wurtzite AlN with Sr on 8.33% of the cation sites and Sn on 8.33% of the cation sites, stress-free, one quasi-random Al40Sr4Sn4N48 cell, lowest unconstrained path found for polarization reversal in 48 formula units / r2SCAN+rVV10 / saddle-point volume per cation site 23.26 Å3 / c/a ratio at the saddle point 1.623 / theoretical E$_{gap}$ (at the transition state) 1.95 eV
tetragonal (P42/nmc) HfO2 with Mg on 6.25% of the cation sites and Nb on 12.5% of the cation sites, stress-free, one quasi-random Hf26Nb4Mg2O64 cell / r2SCAN+rVV10 (remark: the tetragonal cell is distorted, and is tetragonal only on average) / cell volume per cation 32.85 Å3
barium-doped Hf$_{0.5}$Zr$_{0.5}$O$_2$ in the polar Pca2_1 phase, Ba on 6.25% of cation sites with compensating V_O on 3.12% of O sites, (111) film at -2% biaxial strain, one quasi-random Hf15Zr15Ba2O62 cell, uniform polarization reversal with oxygen crossing the cation planes, through Pbcm / r2SCAN+rVV10 / saddle-point volume per cation site 33.15 Å3 / theoretical E$_{gap}$ (at the transition state) 4.09 eV
polar orthorhombic (Pca21) HfO2 with Gd on 6.25% of the cation sites and compensating vacancies on 1.56% of the O sites, (001) film at -2% biaxial strain, one quasi-random Hf30Gd2O63 cell, uniform polarization reversal through the tetragonal structure / r2SCAN+rVV10 (remark: 4f levels left out) / saddle-point volume per cation site 32.65 Å3 / theoretical E$_{gap}$ (at the transition state) 4.22 eV
barium-doped Hf$_{0.5}$Zr$_{0.5}$O$_2$ in the polar Pca2_1 phase, Ba on 3.12% of cation sites with compensating V_O on 1.56% of O sites, (001) film at +2% biaxial strain, one quasi-random Zr16Hf15BaO63 cell, lowest unconstrained path found for polarization reversal in 32 formula units / r2SCAN+rVV10 / saddle-point volume per cation site 35.03 Å3 / theoretical E$_{gap}$ (at the transition state) 4.06 eV
ZrO$_2$:(Ga,V) in the polar Pca2₁ phase, on 3.12% and 3.12% of cation sites respectively, stress-free, one quasi-random Zr30GaVO64 cell, uniform polarization reversal through the tetragonal structure / r2SCAN+rVV10 / saddle-point volume per cation site 33.95 Å3 / theoretical E$_{gap}$ (at the transition state) 2.54 eV
AlN in the NaCl (B1) structure containing 16.7% calcium and 16.7% tin on the metal sites, stress-free, one quasi-random Al32Ca8Sn8N48 cell / r2SCAN+rVV10 / cell volume per cation 20.07 Å3
antipolar o-phase of ZrO$_2$ with space group P 2_1/b 2_1/c 2_1/a (Pbca), clamped to the polar phase's (101) plane at -1% biaxial strain, in its own lowest orientation / r2SCAN+rVV10 / cell volume per cation 33.39 Å3 / mean in-plane stress (tensile positive) -2.7 GPa
wurtzite AlN co-doped with Ga (8.33% of cation sites) and Lu (8.33% of cation sites), stress-free, one quasi-random Al40Ga4Lu4N48 cell, lowest unconstrained path found for polarization reversal in 48 formula units / r2SCAN+rVV10 / saddle-point volume per cation site 22.21 Å3 / c/a ratio at the saddle point 1.605 / theoretical E$_{gap}$ (at the transition state) 3.67 eV
Zn-Hf co-doped h-BN-like AlN (16.7% Zn, 16.7% Hf of cation sites), constrained to be planar, clamped to the wurtzite phase's (0001) plane at +3% biaxial strain, one quasi-random Al32Zn8Hf8N48 cell / r2SCAN+rVV10 / cell volume per cation 21.09 Å3 / axial ratio c/a 1.343 / mean in-plane stress (tensile positive) -9.2 GPa
yttrium-doped ZrO$_2$ in the polar Pca2_1 phase, Y on 12.5% of cation sites with compensating V_O on 3.12% of O sites, (001) film at 0% biaxial strain, one quasi-random Zr28Y4O62 cell / r2SCAN+rVV10 (remark: a more distorted form of the stress-free polar phase is lower) / cell volume per cation 34.72 Å3 / avg. polar displacement of anions vs. ideal fluorite lattice sites 0.243 Å / mean in-plane stress (tensile positive) 0.0 GPa
wurtzite Zn$_{0.67}$Mg$_{0.33}$O with aluminum substituted on 12.5% of cation sites and a compensating cation-vacancy concentration of 6.25% of cation sites, stress-free, one quasi-random Zn23Mg16Al6O48 cell, uniform polarization reversal through the layered hexagonal structure / r2SCAN+rVV10 / saddle-point volume per cation site 22.09 Å3 / c/a ratio at the saddle point 1.400 / theoretical E$_{gap}$ (at the transition state) 2.14 eV